Calculated properties

PBEsol run on CdZn4S3Te2 (Imm2) finished: bulk elastic modulus = 62 GPa
r2SCAN run on GaLi₂O₄Sc (P2/m, #10) finished: calculated band-gap energy = 4.6 eV